MgBaTe₂ (space group Cmcm) / PET-OMat-S (machine-learned potential) / ΔE_f -1.3 eV atom⁻¹
AlB₂PAs₂ (space group Imm2) / PBEsol / bulk modulus K 116 GPa
Ag₄Ta₃Sc (space group I4mm) / r2SCAN / density of electronic states g(E) within roughly 0.2 eV on either side of the Fermi level 0.568 states/eV per atom
ZrHfPb₂O₆ (space group P1) / r2SCAN (remark: without LO-TO splitting) / ω_max(Γ) 782 1/cm
Ag₄Hf₄Sc₃Y (space group Cm) / PET-MAD-S 1.6 (machine-learned potential) / ΔE_f -0.1 eV atom⁻¹
Cd₂Be₂S₃Te (space group R3m) / HISS / computed bandgap 2.3 eV
ScRbTe₂ (space group P3̄m1) / PBEsol / bulk modulus K 33 GPa
Sn₂HfSe₆ (space group R3̄), +3.6% uniaxial strain along [11-20], other dimensions held / HSE06+D3(BJ) / computed minimum vertical band gap 0.968 eV / E_strained − E_unstrained 10.34 meV/atom / uniaxial stress σ (positive in tension) 3.595 GPa